Simulation summary

CdAu2GeSeSTe2 (Cm) was studied in DFT-r2SCAN, where its density equals 7.133 g/cm³, its mean distance to the nearest neighbour equals 2.474 Å, its lattice constant a equals 8.534 Å, its lattice constant b equals 8.676 Å, its lattice constant c equals 7.300 Å and its β of the conventional cell equals 125.5 °.

TiRuAl2 (F-43m) (+1.2% biaxial strain in the (001) plane) was studied in DFT-r2SCAN, where its density equals 5.853 g/cm³, its mean distance to the nearest neighbour equals 2.655 Å, its shortest distance from Ti to its first shell of neighbours equals 2.655 Å, its longest distance from Ti to its first shell of neighbours equals 2.655 Å and its strain normal to the (001) plane equals -1.790 %.

Experiment gives Y2Se3 (Fddd) a density of 5.13 g/cm³. Within DFT-r2SCAN, yttrium(III) selenide (C2/c) is found to have a density of 4.759 g/cm³, a mean distance to the nearest neighbour of 2.828 Å, a lattice constant a of 7.192 Å, a lattice constant b of 12.13 Å, a lattice constant c of 7.050 Å and a β of the conventional cell of 109.7 °.

NbTiFe (Imma) was studied in DFT-r2SCAN (remark: doubtful), where its density equals 7.128 g/cm³, its mean distance to the nearest neighbour equals 2.633 Å, its lattice constant a equals 4.978 Å, its lattice constant b equals 5.259 Å, its lattice constant c equals 6.999 Å and its mean distance from the Ti site to its 6 nearest neighbours equals 2.555 Å.

In the lab, LiInSe2 (orthorhombic, Pna21) shows a density of 4.47 g/cm³. Within DFT-HSE06, lithium indium diselenide (R-3m) is found to have a density of 5.405 g/cm³, a mean distance to the nearest neighbour of 2.767 Å, a lattice constant a of 3.913 Å, a lattice constant c of 19.43 Å and a mean distance from the Se site to its 6 nearest neighbours of 2.780 Å.

SrAg2GaIn (Imm2) was studied in DFT-r2SCAN, where its density equals 6.858 g/cm³, its mean distance to the nearest neighbour equals 2.796 Å, its lattice constant a equals 4.495 Å, its lattice constant b equals 4.628 Å, its lattice constant c equals 11.36 Å and its mean distance from the In site to its 4 nearest neighbours equals 2.762 Å.

When CaGa4 (I4/mmm) is measured, a = 4.365, c = 10.65 Å (BaAl4 type). the Ca-Ga compound CaGa4 (I4/mmm) was studied in DFT-r2SCAN, where its density equals 5.338 g/cm³, its mean distance to the nearest neighbour equals 2.674 Å, its lattice constant a equals 4.322 Å and its mean distance from the Ca site to its 16 nearest neighbours equals 3.358 Å.

Ga5P2As2Sb (Imm2) was studied in DFT-r2SCAN, where its density equals 4.968 g/cm³, its mean distance to the nearest neighbour equals 2.414 Å, its lattice constant a equals 4.018 Å, its lattice constant b equals 20.10 Å, its lattice constant c equals 5.646 Å and its mean distance from the Ga site to its 4 nearest neighbours equals 2.459 Å.

NaAg3TiS4 (sodium silver titanium sulfide) (P-43m) was studied in DFT-r2SCAN, where its density equals 3.970 g/cm³, its mean distance to the nearest neighbour equals 2.453 Å, its lattice constant a equals 6.024 Å and its mean distance from the Ti site to its 4 nearest neighbours equals 2.319 Å.

Within DFT-PBEsol, CaGeSi (Imma) is found to have a density of 4.034 g/cm³, a mean distance to the nearest neighbour of 2.823 Å, a lattice constant a of 5.231 Å, a lattice constant b of 5.724 Å, a lattice constant c of 7.741 Å and a mean distance from the Ge site to its 6 nearest neighbours of 2.780 Å.

Si2Se3O (C2) was studied in DFT-r2SCAN, where its density equals 3.590 g/cm³, its mean distance to the nearest neighbour equals 1.958 Å, its lattice constant a equals 10.00 Å, its lattice constant b equals 6.013 Å, its lattice constant c equals 5.461 Å and its β of the conventional cell equals 119.5 °.

Within DFT-PBEsol, ZrTiVSi6 (zirconium titanium vanadium silicide) (Cm) is found to have a density of 4.653 g/cm³, a mean distance to the nearest neighbour of 2.584 Å, a lattice constant a of 4.528 Å, a lattice constant b of 8.381 Å, a lattice constant c of 6.896 Å and a β of the conventional cell of 102.0 °.